LaScMn₂Si₂C (Cm, monoclinic)
functional: r²SCAN
volume: 16.8 Å³/atom